Computed values

formula  symmetry  case  functional  remark  300 K mobility of holes in the loading direction [cm²/(V s)]
GaAlP2  P3m1  +2% uniaxial strain along [11-20]  PBEsol on HSE06 bands+SOC  doubtful  140.0